First-principles data

GGA-PBE predicts that Hf1 O7 Si1 Y2 (No. 8) (remark: doubtful) has a m_h* (harmonic average over directions) of 4.326 m₀.

rev-vdW-DF2 gives B5 In1 N6 (No. 189) (remark: doubtful) a m_h* (harmonic average over directions) of 0.752 m₀.